Calculated properties

| Compound | Case | Theory | Remark | Reactive adsorption energy from the gas (negative if exothermic) [eV] |
|---|---|---|---|---|
| AlMe3 adsorbed on amorphous Al2O3 with 7.2 F per nm² | coverage 0.90 per nm², reacted: split into AlC2H6 (on F) and CH3 (on Al), 1 Al-C bond opened | rev-vdW-DF2//r²SCAN+rVV10 | not checked against measurements; one small patch, and a learned potential made the glass; counts from the monomer, though the vapour can be largely dimers; the surface is metastable, as it has a lower form; other products may be lower | -1.85 |
| Cl2(ads) on a-SiO2, Si-CH3 site density 4.1 /nm² | coverage 0.69 per nm², reacted: split into CH3Cl (with CH3 from the surface, unbound) and Cl (on Si), 1 Cl-Cl bond opened | rev-vdW-DF2//r²SCAN+rVV10 | not checked against measurements; one small patch, and a learned potential made the glass; other products may be lower | -3.40 |
| SiCl4 adsorbed on amorphous InGaZnO4 with 6.9 OH per nm² | coverage 0.86 per nm², reacted: split into SiCl3 (on O) and Cl (on Ga), 1 Si-Cl bond opened | r²SCAN+rVV10 | not checked against measurements; one small patch, and a learned potential made the glass; the surface is metastable, as it has a lower form; other products may be lower | -2.56 |
| N2O adsorbed on silicon (100)-(2×1) terminated with one Cl per dimer atom | coverage 0.85 per nm², reacted: split into N2 (unbound) and O (on Si), 1 N-O bond opened | r²SCAN+rVV10 | not checked against measurements; other products may be lower | -4.78 |
| HF on an a-HfO2 slab with a surface density of 6.7 F per nm² | coverage 0.84 per nm², reacted: split into F (on Hf) and H (on O), 1 F-H bond opened | HSE06-D3//r²SCAN+rVV10 | not checked against measurements; one small patch, and a learned potential made the glass; the surface is metastable, as it has a lower form; other products may be lower | -1.44 |
| PH3 on unpassivated, bare W(110) | coverage 0.88 per nm², reacted: split into PH (on W) and 2 × H (on W), 2 P-H bonds opened | r²SCAN+rVV10 | this method missed its lab check; other products may be lower | -4.47 |
| H2O2 adsorbed on Si0.5Ge0.5(100)-(2×1), with one H on each dimer atom | coverage 0.82 per nm², reacted: split into 2 × OH (on Si), 1 O-O bond opened | HSE06-D3//r²SCAN+rVV10 | not checked against measurements; one random arrangement of the alloy; other products may be lower | -5.18 |
| HCl adsorbed at the bare (10-10) face of β-Si3N4 | coverage 0.76 per nm², reacted: split into Cl (on Si) and H (on N), 1 Cl-H bond opened | rev-vdW-DF2//r²SCAN+rVV10 | not checked against measurements; other products may be lower | -3.98 |
| Co2(CO)8 on unpassivated, bare Cu(111) | coverage 1.14 per nm², reacted: split into 2 × CoC4O4 (on Cu), 1 Co-Co bond opened | rev-vdW-DF2 | the same calculation in r2SCAN+rVV10 missed its lab check; other products may be lower | -2.48 |
| Zr(NMe2)4 adsorbed on Ge(100)-(2×1), with one Cl on each dimer atom | coverage 0.78 per nm², reacted: ZrC8H24N4Cl (with Cl from the surface, on Ge) | HSE06-D3//r²SCAN+rVV10 | not checked against measurements; other products may be lower | -1.41 |
| SiH3(NEt2) adsorbed on bare cubic TaN(100), distorted | coverage 0.65 per nm², reacted: split into SiC4H11N (on N and Ta) and 2 × H (on Ta), 2 Si-H bonds opened | r²SCAN+rVV10 | this method missed its lab check; the thin slab distorts; the surface is metastable, as it has a lower form; other products may be lower | -2.38 |
| AlEt3 adsorbed on hydroxylated rutile SnO2(110), with 4.7 terminal OH and 4.7 bridging OH per nm² | coverage 0.78 per nm², reacted: split into AlC4H10 (on O) and C2H6O (with OH from the surface, unbound), 1 Al-C bond opened | r²SCAN+rVV10 | not checked against measurements; electrons probably enter the slab's conduction band, so it's sensitive to the cell and method; depends on the slab's thickness; counts from the monomer, though the vapour can be largely dimers; other products may be lower | -1.68 |
| HCl adsorbed on bare NiO(100) | coverage 0.73 per nm², reacted: split into Cl (on Ni) and H (on O), 1 Cl-H bond opened | rev-vdW-DF2//r²SCAN+rVV10 | not checked against measurements; no Hubbard U | -1.10 |
| HCl adsorbed on bare wurtzite-phase ZnO(10-10) | coverage 0.75 per nm², reacted: split into Cl (on Zn) and H (on O), 1 Cl-H bond opened | HSE06-D3//r²SCAN+rVV10 | not checked against measurements | -2.24 |